First-principles data

Calculations on AlMe2Cl adsorbed on zinc-blende ZnS(110), with one H2S for each top Zn, a third of them split into SH and H (coverage 0.82 per nm², intact) with RPBE-D3//r2SCAN+rVV10 (remark: not checked against measurements; counts from the monomer, though the vapour can be largely dimers) yield an adsorption energy (negative if bound) of -1.15 eV. With rev-vdW-DF2, we obtain for WOF on Si-terminated tetragonal WSi₂(112) (remark: this method missed its lab check) an adsorption energy (negative if bound) of -5.93 eV and a formation energy (against W(s), HF(g), H2O(g) and H2(g)) of -1.82 eV. Calculations on Al(C₂H₅)Cl₂ adsorbed on NiAl(110) exposing both Al and Ni atoms with r2SCAN+rVV10//rev-vdW-DF2 (remark: the same calculation in rev-vdW-DF2 missed its lab check) yield an adsorption energy (negative if bound) of -1.78 eV and a formation energy (against Al(s), CH4(g), HCl(g) and H2(g)) of -2.45 eV. With ωB97M-V//r2SCAN+rVV10, we obtain for SiH₄/β-Si₃N₄(0001) with 6.0 nm⁻² Si–H and 6.0 nm⁻² NH (0.67 intact molecules per nm²) (remark: not checked against measurements) an adsorption energy (negative if bound) of -0.27 eV. With RPBE-D3//r2SCAN+rVV10, we obtain for GaMe3 adsorbed on 4H-SiC(0001), with one H on each top Si atom (coverage 1.02 per nm², intact) (remark: not checked against measurements) an adsorption energy (negative if bound) of -0.37 eV. Calculations on AlCl3 adsorbed on α-cristobalite SiO2(101) with 4.9 single silanols per nm² (coverage 0.61 per nm², intact) with CCSD(T)-corrected RPA+rSE//r2SCAN+rVV10 (remark: not checked against measurements; counts from the monomer, though the vapour can be largely dimers) yield an adsorption energy (negative if bound) of -1.66 eV. Calculations on adsorption structure of BH₃ on bare, non-hydroxylated α-Al₂O₃(0001) (0.73 intact molecules per nm²) with r2SCAN+rVV10 (remark: not checked against measurements; counts from the monomer, though the vapour can be largely dimers) yield an adsorption energy (negative if bound) of -1.96 eV. Calculations on SiMe4 adsorbed on hydroxylated anatase TiO2(001), with 4.7 terminal OH per nm² (0.78 intact molecules per nm²) with HSE06-D3//r2SCAN+rVV10 (remark: not checked against measurements; the real surface's reconstruction is left out) yield an adsorption energy (negative if bound) of -0.59 eV. With rev-vdW-DF2, we obtain for HCOOH(ads) on TiN(111) with oxygen termination (1 ML, next nitrogen sites) and an H:O ratio of 1:3 in the terminating layer, H being bound to O (1.08 intact molecules per nm²) (remark: not checked against measurements; an idealized termination) an adsorption energy (negative if bound) of -0.88 eV. Calculations on Zr(NMe2)4 adsorbed on hydroxylated hexagonal La2O3(0001), with 10.0 OH per nm² (0.83 intact molecules per nm²) with r2SCAN+rVV10 (remark: not checked against measurements; one of several forms of this termination; the surface is metastable, as it has a lower form) yield an adsorption energy (negative if bound) of -2.16 eV. With r2SCAN+rVV10, we obtain for Cl adatom on OH/H-terminated Si(100)-(2×1) (one of each per dimer, all OH on the same side of the row) (at an adsorbate coverage of 0.85 per square nanometre) (remark: not checked against measurements; a bond of the surface opens) an adsorption energy (negative if bound) of -2.21 eV and an adsorption energy (against half a free Cl2 molecule) of -0.90 eV. Calculations on Sn(NMe2)4 adsorbed on Si0.5Ge0.5(100)-(2×1), with one Cl on each dimer atom (0.82 intact molecules per nm²) with RPBE-D3//r2SCAN+rVV10 (remark: not checked against measurements; the gap nearly closes, so it's sensitive to the cell and method; one random arrangement of the alloy) yield an adsorption energy (negative if bound) of -0.56 eV. With RPA+rSE@PBEsol//r2SCAN+rVV10, we obtain for H₂S on (111)-oriented diamond with a single hydrogen atom bonded to every surface carbon (1.14 intact molecules per nm²) (remark: not checked against measurements) an adsorption energy (negative if bound) of -0.14 eV. With RPBE, we obtain for H₂S on Ta-ended bare θ-TaN(0001) (1.12 intact molecules per nm²) (remark: the same calculation in r2SCAN+rVV10 missed its lab check; the surface is metastable, as it has a lower form; at best metastable, as a reacted form is lower in r2SCAN+rVV10) an adsorption energy (negative if bound) of -1.03 eV. With RPBE//rev-vdW-DF2, we obtain for Al-terminated Al₃Ta(110) slab carrying adsorbed Al(N(CH₃)₂)(CH₃)₂ (remark: the same calculation in rev-vdW-DF2 missed its lab check; some starts fell apart, so it may be short-lived) an adsorption energy (negative if bound) of -0.69 eV and a formation energy (against Al(s), CH4(g), NH3(g) and H2(g)) of 2.71 eV. Calculations on CH3CH2CH2CH3 adsorbed on Si-terminated HfSi(210) (axes b < c < a) with optB88-vdW//rev-vdW-DF2 (remark: the same calculation in rev-vdW-DF2 missed its lab check) yield an adsorption energy (negative if bound) of -0.61 eV and a formation energy (against CH4(g) and H2(g)) of 1.34 eV. Calculations on SiCl4 adsorbed on Rh(211) with RPBE//rev-vdW-DF2 (remark: the same calculation in rev-vdW-DF2 missed its lab check) yield an adsorption energy (negative if bound) of 0.25 eV and a formation energy (against HCl(g), SiH4(g) and H2(g)) of -2.50 eV. Calculations on Mo((CH3)3CN)2(N(CH3)2)2 adsorbed on Mo/Si-terminated tetragonal MoSi2(110) with rev-vdW-DF2 (remark: this method missed its lab check) yield an adsorption energy (negative if bound) of -3.18 eV and a formation energy (against Mo(s), CH4(g), NH3(g) and H2(g)) of 7.34 eV. With RPBE-D3//r2SCAN+rVV10, we obtain for SiH4 adsorbed on hydroxylated wurtzite ZnO(10-10), with 3.0 terminal OH, 3.0 bridging OH and 3.0 H2O per nm² (coverage 0.75 per nm², intact) (remark: not checked against measurements) an adsorption energy (negative if bound) of -0.32 eV. Calculations on SiH₂I₂ adsorbed on the Si-terminated Mo₃Si(110) surface with optB88-vdW//rev-vdW-DF2 (remark: the same calculation in rev-vdW-DF2 missed its lab check; some starts fell apart, so it may be short-lived) yield an adsorption energy (negative if bound) of -1.75 eV and a formation energy (against HI(g), SiH4(g) and H2(g)) of -3.11 eV. With r2SCAN+rVV10//rev-vdW-DF2, we obtain for MoOCl3 adsorbed on Mo(110) precovered with 23.2 B per nm² (1.12 nm² cell) (remark: the same calculation in rev-vdW-DF2 missed its lab check on clean surfaces) an adsorption energy (negative if bound) of -3.49 eV. With HSE06-D3//r2SCAN+rVV10, we obtain for HfCl₄/Ge(100)-(2×1)-Cl (one Cl bonded to each dimer atom) (0.78 intact molecules per nm²) (remark: not checked against measurements) an adsorption energy (negative if bound) of -0.52 eV. Calculations on pyrrole adsorbed on bare α-MoO3(010) (0.77 intact molecules per nm²) with r2SCAN+rVV10 (remark: the gap nearly closes, so it's sensitive to the cell and method) yield an adsorption energy (negative if bound) of -0.50 eV. With r2SCAN+rVV10//rev-vdW-DF2, we obtain for cyclo-C(CHCH₃)CHCHCHCH adsorbed on Ru(0001) (remark: the same calculation in rev-vdW-DF2 missed its lab check) an adsorption energy (negative if bound) of -4.21 eV and a formation energy (against CH4(g) and H2(g)) of 5.13 eV.